Simulation summary

At the HSE06 level, the (11-20) surface of Ba2SnTe3 (space group P-3m1) (4.8 Å film) shows a surface energy of 0.3 J/m².
According to AM05, the (11-20) surface of MgCd3S2Se2 (space group R3m) (8.4 Å film) (remark: doubtful: it includes the strain energy of another functional's geometry) has a surface energy of 0.4 J/m².